First-principles data

r2SCAN run on Nb2Fe3Al (P63/mmc), (0001)-oriented surface finished: work function = 4.1 eV
r2SCAN+rVV10 run on Sn3O5 (Pbca) finished: magnetic moment = 0.0 μB per atom